Au_3 cluster on monolayer WSe$_{2}$, lowest-energy isomer identified, without surface reaction / rev-vdW-DF2 (remark: the same calculation in r2SCAN+rVV10 missed its lab check) / binding energy per atom against isolated adatoms (positive if bound): 0.95 eV / energy to detach one atom as an isolated adatom: 0.99 eV / energy per atom relative to the bulk metal: 1.56 eV / binding energy per atom against free atoms (positive if bound): 1.81 eV
Ag4 supported on H-capped Si(111), with a single H atom per top-layer Si atom, lowest-energy isomer identified, without surface reaction / PBEsol (remark: the same calculation in r2SCAN+rVV10 missed its lab check; rests on an intact structure that is metastable against reacting with the surface) / binding energy per atom against isolated adatoms (positive if bound): 0.75 eV / energy to detach one atom as an isolated adatom: 1.03 eV / energy per atom relative to the bulk metal: 1.41 eV / binding energy per atom against free atoms (positive if bound): 1.68 eV / energy to split into adsorbed clusters of 2 and 2 atoms: 1.14 eV
a 6-atom Ir cluster on bare α-MoO3(010), lowest form found, unreacted with the surface / r²SCAN+rVV10 (remark: this method missed its lab check) / binding energy per atom against isolated adatoms (positive if bound): 0.75 eV / energy to detach one atom as an isolated adatom: 0.78 eV / energy per atom relative to the bulk metal: 2.53 eV / binding energy per atom against free atoms (positive if bound): 5.05 eV / energy to split into adsorbed clusters of 3 and 3 atoms: 1.93 eV
adsorbed Al cluster of size n = 3 on Ru(0001), lowest-energy isomer identified, without surface reaction / RPBE (remark: the same calculation in r2SCAN+rVV10 missed its lab check) / binding energy per atom against isolated adatoms (positive if bound): 0.16 eV / energy to detach one atom as an isolated adatom: 0.48 eV / energy per atom relative to the bulk metal: -0.74 eV / binding energy per atom against free atoms (positive if bound): 3.90 eV
aluminum cluster (n = 4) on a bare TiN(100) substrate, lowest-energy isomer identified, without surface reaction / RPBE (remark: the same calculation in r2SCAN+rVV10 missed its lab check) / binding energy per atom against isolated adatoms (positive if bound): 0.60 eV / energy to detach one atom as an isolated adatom: 1.06 eV / energy per atom relative to the bulk metal: 0.46 eV / binding energy per atom against free atoms (positive if bound): 2.70 eV / energy to split into adsorbed clusters of 2 and 2 atoms: 0.83 eV
adsorbed Ru cluster of size n = 4 on Ir(111), lowest-energy isomer identified, without surface reaction / RPBE (remark: the same calculation in r2SCAN+rVV10 missed its lab check) / binding energy per atom against isolated adatoms (positive if bound): 0.57 eV / energy to detach one atom as an isolated adatom: 0.87 eV / energy per atom relative to the bulk metal: 1.10 eV / binding energy per atom against free atoms (positive if bound): 4.87 eV / energy to split into adsorbed clusters of 2 and 2 atoms: 1.15 eV
a 6-atom Mo cluster on bare monoclinic HfO2(-111), lowest form found, unreacted with the surface / PBEsol (remark: the same calculation in r2SCAN+rVV10 missed its lab check; rests on an intact structure that is metastable against reacting with the surface) / binding energy per atom against isolated adatoms (positive if bound): 3.43 eV / energy to detach one atom as an isolated adatom: 4.42 eV
tin cluster (n = 5) on a bare MgO(100) substrate, lowest-energy isomer identified, without surface reaction / r²SCAN+rVV10 (remark: this method missed its lab check) / binding energy per atom against isolated adatoms (positive if bound): 1.26 eV / energy to detach one atom as an isolated adatom: 1.32 eV / binding energy per atom against free atoms (positive if bound): 2.77 eV / energy to split into adsorbed clusters of 3 and 2 atoms: 1.79 eV